Calculations on a neutral Fe-on-Ta antisite in Pb2FeTaO6 [Fm-3m] (40-atom cell) with r²SCAN (remark: not the ground state) yield a mean radial shift ⟨Δr⟩ of the defect's first neighbours (negative if inward) of -0.067 Å and a maximum atomic displacement in the host lattice of 0.087 Å.
With GGA-PBE, we obtain for a (11-20)-oriented surface of PtPd2Bi3 [R-3c] (film thickness 7.4 Å) (remark: doubtful) an average DOS within approximately ±0.2 eV of the Fermi level of 0.711 states/eV per atom.
With r2SCAN+D3(BJ), we obtain for an atomically thin sheet of TaSSe [P21/m] (3L) an E_vac − EF of 5.0 eV.
Calculations on Ge5C [P-62m] with GFN1-xTB (tight binding) yield an average DOS within approximately ±0.4 eV of the Fermi level of 0.067 states/eV per atom.
Calculations on La3SeS2 [Immm] with GGA-PBE yield a calculated VBM–CBM gap of 0.0 eV.
With GGA-PBE, we obtain for a (10-10)-oriented surface of W2Mo [P-3m1] (film thickness 7.7 Å) a calculated VBM–CBM gap of 0.0 eV.
Calculations on P(Al)⁰ in AlPO4 [I-4] (48-atom supercell at -1% (001) epitaxial strain) with GGA-PBEsol yield a mean radial shift ⟨Δr⟩ of the defect's first neighbours (negative if inward) of 0.153 Å and a maximum atomic displacement in the host lattice of 0.260 Å.
Calculations on Ge(Si) (next to 6 Mn and 3 Ta) in TaMnSi [P31m] (1-in-9 replacement) with GGA-PBEsol yield a lattice parameter a of 6.336 Å, a c-axis lattice parameter of 3.486 Å, an average bond length at the dopant site (9 nearest neighbors) of 2.476 Å and a relative change in mean atomic volume of 0.600 %.
Calculations on Li(i)⁰ in Li5TiP3 [P-1] (36-atom simulation cell) with GGA-PBE (remark: doubtful: the moment doesn't fit the electron count, so bands are partly filled on this k-mesh) yield a net spin magnetic moment per cell of 0.667 μB and a largest on-site spin moment of 0.145 μB.
With LDA, we obtain for a (100) surface slab of Mg2Ge3O8 (thickness: approx. 10 Å, indexing: ordered cell) (remark: doubtful: the cell isn't fully relaxed) an EA of 2.5 eV.
With PET-MAD-S 1.6 (machine-learned potential), we obtain for Sn4S5Se2Te [Cm] a volume of 26 Å³/atom.
With rev-vdW-DF2, we obtain for the (110) surface of HfTiN2 [P4/mmm] (8.8 Å film) a surface formation energy of 1.8 J/m^2.